We ran r2SCAN on Mg2Pt6B (Fm-3m) and found that its ρ_calc is 15.49 g/cm³, its energy relative to the most stable decomposition products is -86 meV per atom, its cohesive energy per atom is 5.56 eV/atom and its total density of states (TDOS) at E_F is 0.47 per eV per atom.

When LaYSe2F2 (R-3m) is calculated with r2SCAN+rVV10, the ρ_calc is 5.07 g/cm³, the energy relative to the most stable decomposition products is 72 meV per atom and the cohesive energy per atom is 5.87 eV/atom.

We ran r2SCAN on CePrF6 (P321) and found that its ρ_calc is 6.19 g/cm³ and its energy relative to the most stable decomposition products is 1 meV per atom.

Experiment gives CdSiP2 (chalcopyrite, I-42d) a density of 4 g/cm³. When CdSiP2 (cadmium silicon phosphide) (P41212) is calculated with r2SCAN+rVV10, the ρ_calc is 3.82 g/cm³, the energy relative to the most stable decomposition products is 97 meV per atom and the cohesive energy per atom is 3.49 eV/atom.

We ran r2SCAN+U on KGdZn6Ni12O32 (Cm) and found that its ρ_calc is 5.66 g/cm³ and its energy relative to the most stable decomposition products is 132 meV per atom.

We ran PBEsol on KYPt4 (R-3m) and found that its ρ_calc is 13.35 g/cm³, its energy relative to the most stable decomposition products is 38 meV per atom and its total density of states (TDOS) at E_F is 0.66 per eV per atom.

We ran r2SCAN+U on SrFeO4 (strontium ferrate(VI)) (P21/c) and found that its ρ_calc is 4.06 g/cm³ and its energy relative to the most stable decomposition products is 185 meV per atom.

When Zr5CN4 (C2/m) is calculated with r2SCAN, the ρ_calc is 7.09 g/cm³, the energy relative to the most stable decomposition products is 4 meV per atom, the cohesive energy per atom is 7.30 eV/atom and the total density of states (TDOS) at E_F is 0.29 per eV per atom.

We ran r2SCAN on HfAs2 (hafnium diarsenide) (Pnma) and found that its ρ_calc is 9.66 g/cm³, its energy relative to the most stable decomposition products is -29 meV per atom, its cohesive energy per atom is 4.88 eV/atom and its total density of states (TDOS) at E_F is 0.09 per eV per atom.

We ran r2SCAN on Pd5Cu2Si (Pbam) and found that its ρ_calc is 10.42 g/cm³, its energy relative to the most stable decomposition products is 6 meV per atom, its cohesive energy per atom is 4.48 eV/atom and its total density of states (TDOS) at E_F is 0.40 per eV per atom.

In the lab, Ta3Ge (I-4) shows a density of 14.83 g/cm³ (Fe3P type, X-ray density, X-ray powder diffraction). When Ta3Ge (I-4) is calculated with r2SCAN, the ρ_calc is 14.82 g/cm³, the energy relative to the most stable decomposition products is 19 meV per atom, the cohesive energy per atom is 7.20 eV/atom and the total density of states (TDOS) at E_F is 0.62 per eV per atom.

We ran r2SCAN on ordered Rb0.25Li0.75O (C2/m) and found that its ρ_calc is 2.26 g/cm³, its energy relative to the most stable decomposition products is 166 meV per atom and its cohesive energy per atom is 3.42 eV/atom.

We ran r2SCAN on IrPd4Cu9Ga2 (Cmmm) and found that its ρ_calc is 10.70 g/cm³, its energy relative to the most stable decomposition products is 70 meV per atom, its cohesive energy per atom is 4.19 eV/atom and its total density of states (TDOS) at E_F is 0.31 per eV per atom.

When Pt3Ge (I4/mcm) is calculated with r2SCAN, the ρ_calc is 17.87 g/cm³, the energy relative to the most stable decomposition products is 14 meV per atom, the cohesive energy per atom is 5.52 eV/atom and the total density of states (TDOS) at E_F is 0.17 per eV per atom.

When K4W3Mo3O20 (P21/m) is calculated with r2SCAN+U+rVV10, the ρ_calc is 5.01 g/cm³ and the energy relative to the most stable decomposition products is 31 meV per atom.

When Ta6Co8Be15 (Fm-3m) is calculated with r2SCAN, the ρ_calc is 9.38 g/cm³, the energy relative to the most stable decomposition products is -11 meV per atom, the cohesive energy per atom is 5.20 eV/atom and the total density of states (TDOS) at E_F is 0.65 per eV per atom.